With HSE06 hybrid DFT, we obtain for Hf$_{0.5}$Zr$_{0.5}$O$_2$:Yb (18.8 cat%) in the monoclinic P21/c phase with compensating V_O on 4.69% of sites (σ = 0, single SQS configuration, Hf$_{13}$Zr$_{13}$Yb$_6$O$_{61}$) (remark: not checked against measurements; the monoclinic phase is strongly distorted; 4f levels left out) a theoretical band gap (counting any defect levels) of 5.27 eV.
With GGA-PBEsol, we obtain for wz-AlN:B,Gd with 16.7% B and 16.7% Gd as percentages of all cation sites (σ = 0, single SQS configuration, Al$_{32}$B$_8$Gd$_8$N$_{48}$) (remark: the same calculation in HSE06 missed its lab check; 4f levels left out) a theoretical band gap (counting any defect levels) of 2.20 eV.